DFT results

| formula | method | remark | work of interfacial separation per unit area [J/m^2] | work of adhesion W_ad (at most 2γ_metal) [J/m^2] | wetting angle [°] |
|---|---|---|---|---|---|
| interface between K (110) and MgO (001) (rock salt structure) | r2SCAN+rVV10 | this method failed a lab check: a work of adhesion's change between two substrates | 0.19 | 0.19 | 64 |